Simulation summary

discandium carbide (Sc2C) [P-3m1] (ε_biax = +1% in the (0001) plane) was studied in WC, where its volume equals 17.9 Å³ per atom.